Calculated properties

formula & system & functional & remark & TS energy shift, covered minus clean surface, gas-referenced [eV] \\
\hline
the reaction Ru(acac)2(CO)2* → Ru(CH3C(O)CHC(CH2)O)(acac)(CO)2* + H* on Ru(0001) precovered with 5.0 H per nm² & 1.59 nm² cell, acac: acetylacetonate & RPBE//rev-vdW-DF2 & the search may have missed a lower arrangement of the layer & 0.22 \\
formation of CH3O* and H* from CH3OH* on the Mo(110) slab with Cp preadsorbed at a surface density of 2.3 nm⁻² & slab area 1.75 × 10⁻¹⁴ cm² per cell & optB88-vdW//rev-vdW-DF2 & the same calculation in rev-vdW-DF2 missed its lab check on clean surfaces' barriers; the barrier may be too high, as the path starts above the reactants' lowest state; the clean surface's cell may differ in width & 0.25 \\